First-principles data

a-Hf0.5Zr0.5O2 on a-SiO2, Hf atom (bonded to 6 O at 2.02 to 2.22 Å and 1 H at 2.20 Å; bonded to the added H; 3.4 Å into the amorphous Hf0.5Zr0.5O2 from the interface) at interstitial H (charge -2; spin moment 1 μB; 4.5 Å into the amorphous Hf0.5Zr0.5O2 from the interface) in a stack by r2SCAN ΔSCF on HSE06 geometries (remark: atoms' shifts narrowly missed their lab check; one small model of the interface; the mean of any spin-split line; includes a wider rearrangement of the stack; includes a move of the unpaired electrons, which photoemission may not show; the frozen core made Hf's shifts 21% too large in test molecules) → core-level Hf 4f binding-energy shift (relative to the mean line inside the amorphous Hf0.5Zr0.5O2 without the defect) -1.12 eV
HfO2/GaN(0001) interface, Hf atom (bonded to 4 O at 2.04 to 2.15 Å and 2 N at 2.37 to 2.41 Å; 3.1 Å from the defect's centre; 0.9 Å into the amorphous HfO2 from the interface at the N face (000-1) of GaN) at an N dangling bond (backed by three Ga) (charge 0; spin moment 1 μB; 1.2 Å into the GaN from the interface at the N face (000-1) of GaN) in a stack by PBEsol ΔSCF on HSE06 geometries (remark: atoms' shifts narrowly missed their lab check; one small model of the interface; the mean of any spin-split line; the frozen core made Hf's shifts 21% too large in test molecules) → core-level Hf 4f binding-energy shift (relative to the same atom without the defect) -0.09 eV
monoclinic HfO2(001)/amorphous SiO2 stack, Hf atom (bonded to 6 O at 2.07 to 2.37 Å; 2.0 Å from the defect's centre; 4.2 Å into the monoclinic HfO2 from the interface) at an O vacancy (charge -2; 5.9 Å into the monoclinic HfO2 from the interface) in a stack by r2SCAN ΔSCF on HSE06 geometries (remark: atoms' shifts narrowly missed their lab check; one small model of the interface; the frozen core made Hf's shifts 21% too large in test molecules) → core-level Hf 4f binding-energy shift (relative to the same atom without the defect) -2.21 eV
hexagonal lanthanum sesquioxide, hafnium-zirconium pair (Hf_La–Zr_La), charge +2, on the O site with 4 La at 2.37 to 2.45 Å, atom: Hf with 6 O at 2.11 to 2.16 Å, part of the defect by PBEsol ΔSCF on r2SCAN geometries (remark: such values missed their lab check, which had only other elements; the frozen core may make Hf's shifts 10 to 20% too large) → core-level Hf 4f binding-energy shift (relative to Hf on La's site at charge +1) 0.11 eV
HfO2/SiO2 on strained Si0.75Ge0.25(001) lattice-matched in plane to Si, Hf atom (bonded to 5 O at 1.89 to 2.19 Å; 2.8 Å into the amorphous HfO2 from the SiO2/HfO2 interface nearest the channel's lower face) in a stack by PBEsol ΔSCF on HSE06 geometries (remark: atoms' shifts narrowly missed their lab check; one small model of the interface; the alloy is an ordered stand-in; a final state kept from drawing electrons into an empty level; the frozen core made Hf's shifts 21% too large in test molecules) → core-level Hf 4f binding-energy shift (relative to the mean line inside the amorphous HfO2) -0.05 eV, initial-state part of the Hf 4f shift (relative to the mean line inside the amorphous HfO2) -0.17 eV, final-state (screening) part of the Hf 4f shift (relative to the mean line inside the amorphous HfO2) 0.12 eV
amorphous HfO2 on amorphous In2O3, Hf atom (bonded to 6 O at 2.03 to 2.36 Å; 3.1 Å from the defect's centre; 0.5 Å into the amorphous HfO2 from the interface) at an O vacancy with added N (charge +4; spin moment 1 μB; 0.3 Å into the amorphous In2O3 from the interface) in a stack by HSE06 ΔSCF (remark: atoms' shifts narrowly missed their lab check; one small model of the interface; the mean of any spin-split line; includes a wider rearrangement of the stack; atoms move off their sites; the frozen core made Hf's shifts 21% too large in test molecules) → core-level Hf 4f binding-energy shift (relative to the mean line inside the amorphous HfO2 without the defect) 0.62 eV
amorphous HfO2 capacitor with TaN(001) electrodes and 4.8 excess O atoms per nm², Hf atom (bonded to 6 O at 1.98 to 2.60 Å; 2.7 Å from the defect's centre; 2.9 Å into the amorphous HfO2 from the electrode's outer plane) at an N vacancy (0.3 Å outside the electrode's outer plane) in a stack by r2SCAN ΔSCF (remark: atoms' shifts narrowly missed their lab check; one small model of the interface; the stack has a lower, rebuilt form; includes a wider rearrangement of the stack; atoms move off their sites; without the defect, a final state screened by an electron from the metal, up to 1 eV under the poorly screened one; a final state screened by an electron from the metal, up to 1 eV under the poorly screened one; the frozen core made Hf's shifts 21% too large in test molecules) → core-level Hf 4f binding-energy shift (relative to the same atom without the defect) -0.10 eV
Si(001)–HfO2 interface, Hf atom (bonded to 6 O at 2.00 to 2.21 Å; 3.8 Å from the defect's centre; 5.6 Å into the amorphous HfO2 from the interface) at an O vacancy (charge 0; 6.6 Å into the amorphous HfO2 from the interface) in a stack by PBEsol ΔSCF on HSE06 geometries (remark: atoms' shifts narrowly missed their lab check; one small model of the interface; the frozen core made Hf's shifts 21% too large in test molecules) → core-level Hf 4f binding-energy shift (relative to the same atom without the defect) -0.03 eV, initial-state part of the Hf 4f shift (relative to the same atom without the defect) 0.00 eV, final-state (screening) part of the Hf 4f shift (relative to the same atom without the defect) -0.03 eV
a-HfO2 on a-Al2O3, Hf atom (bonded to 7 O at 2.02 to 2.36 Å; 1.7 Å from the defect's centre; 0.6 Å into the amorphous HfO2 from the interface) at an O vacancy (charge +2; 0.5 Å into the amorphous HfO2 from the interface) in a stack by HSE06 ΔSCF (remark: atoms' shifts narrowly missed their lab check; one small model of the interface; includes a wider rearrangement of the stack; atoms move off their sites; the frozen core made Hf's shifts 21% too large in test molecules) → core-level Hf 4f binding-energy shift (relative to the same atom without the defect) 0.14 eV
dielectric stack of HfO2 on nitrided SiO2 on the (001) surface of silicon, Hf atom (bonded to 1 N at 2.05 Å and 6 O at 2.05 to 2.51 Å; 0.3 Å into the amorphous SiO2 from the SiO2/HfO2 interface nearest the channel's lower face) in a stack by r2SCAN ΔSCF on HSE06 geometries (remark: atoms' shifts narrowly missed their lab check; one small model of the interface; a final state kept from drawing electrons into an empty level; the frozen core made Hf's shifts 21% too large in test molecules; includes this model's interface dipole) → core-level Hf 4f binding-energy shift (relative to the mean line inside the amorphous HfO2) 0.33 eV